{"compound": "the fifth transition state in the aqueous cleavage of the Si-N bond of SiF3-NHSi(OH)3 (a cluster model of silicon nitride) by H3PO4", "system": "3 further explicit waters, etchant at 1 mol/L, associative path; at this point: Si-N breaks", "method": "ωB97M-V/SMD//B3LYP-D4", "Si-N Wiberg bond order (bond to the leaving group)": 0.05, "intrinsic atomic orbital charge on the central Si [e]": 2.01, "intrinsic atomic orbital charge on the leaving N [e]": -1.05}
{"compound": "the sixth transition state in the aqueous cleavage of the Si-N bond of SiF3-NHSiF3 (a cluster model of silicon nitride) by HF2⁻", "system": "3 further explicit waters, etchant at 1 mol/L, associative path; at this point: Si-N breaks", "method": "ωB97M-V/SMD//B3LYP-D4", "Si-N Wiberg bond order (bond to the leaving group)": 0.08, "intrinsic atomic orbital charge on the central Si [e]": 2.02, "intrinsic atomic orbital charge on the leaving N [e]": -1.03}
{"compound": "the third transition state in the aqueous cleavage of the Si-N bond of Si(NHSiH3)(NH2)2-NH2 (a cluster model of silicon nitride) by water (helped by NH3)", "system": "3 further explicit waters, etchant at 1 mol/L, associative path; at this point: Si-N breaks", "method": "ωB97M-V/SMD//B3LYP-D4", "Si-N Wiberg bond order (bond to the leaving group)": 0.17, "intrinsic atomic orbital charge on the central Si [e]": 1.76, "intrinsic atomic orbital charge on the leaving N [e]": -0.82}
{"compound": "second transition state for cleavage of the Si-N bond in the silicon nitride cluster model SiF₃-NHSiH₃ by aqueous OH⁻", "system": "2 further explicit waters, etchant at 1 mol/L, associative path; at this point: H transfer", "method": "ωB97M-V/SMD//B3LYP-D4", "Si-N Wiberg bond order (bond to the leaving group)": 0.50, "intrinsic atomic orbital charge on the central Si [e]": 1.98, "intrinsic atomic orbital charge on the leaving N [e]": -1.05}
{"compound": "the fourth transition state in the aqueous cleavage of the Si-N bond of Si(NH2)F2-NHSiH3 (a cluster model of silicon nitride) by H2PO4⁻", "system": "3 further explicit waters, etchant at 1 mol/L, associative path; at this point: 2 H transfers", "method": "ωB97M-V/SMD//B3LYP-D4", "Si-N Wiberg bond order (bond to the leaving group)": 0.46, "intrinsic atomic orbital charge on the central Si [e]": 1.88, "intrinsic atomic orbital charge on the leaving N [e]": -0.93}
{"compound": "TS3 of the aqueous Si(NHSiH₃)(OH)₂-NHSiH₃ + H2O reaction assisted by NH₃ (Si–N cleavage, cluster model of SiN_x)", "system": "3 further explicit waters, etchant at 1 mol/L, associative path; at this point: Si-N breaks", "method": "ωB97M-V/SMD//B3LYP-D4", "Si-N Wiberg bond order (bond to the leaving group)": 0.22, "intrinsic atomic orbital charge on the central Si [e]": 1.82, "intrinsic atomic orbital charge on the leaving N [e]": -0.97}
{"compound": "second intermediate in the aqueous cleavage of the Si-N bond of Si(NH2)(OH)2-NH2 (a cluster model of silicon nitride) by F⁻ with NH4⁺", "system": "3 further explicit waters, etchant at 1 mol/L, its parts already together, associative path; at this point: adduct", "method": "ωB97M-V/SMD//B3LYP-D4", "Si-N Wiberg bond order (bond to the leaving group)": 0.42, "intrinsic atomic orbital charge on the central Si [e]": 1.86, "intrinsic atomic orbital charge on the leaving N [e]": -0.77, "Si-F Wiberg bond order (new bond)": 0.50}
{"compound": "the fourth transition state in the aqueous cleavage of the Si-N bond of SiF3-N(SiH3)2 (a cluster model of silicon nitride) by F⁻", "system": "6 further explicit waters, etchant at 1 mol/L, associative path; at this point: Si-N breaks", "method": "ωB97M-V/SMD//B3LYP-D4", "Si-N Wiberg bond order (bond to the leaving group)": 0.11, "intrinsic atomic orbital charge on the central Si [e]": 2.00, "intrinsic atomic orbital charge on the leaving N [e]": -1.16}
{"compound": "the first transition state in the aqueous cleavage of the Si-N bond of Si(OH)F2-NHSiH3 (a cluster model of silicon nitride) by H3PO4 with H3O⁺", "system": "3 further explicit waters, etchant at 1 mol/L, its parts already together, associative path; at this point: Si-O forms", "method": "ωB97M-V/SMD//B3LYP-D4", "Si-N Wiberg bond order (bond to the leaving group)": 0.84, "intrinsic atomic orbital charge on the central Si [e]": 1.97, "intrinsic atomic orbital charge on the leaving N [e]": -1.20, "Si-O Wiberg bond order (forming bond)": 0.18}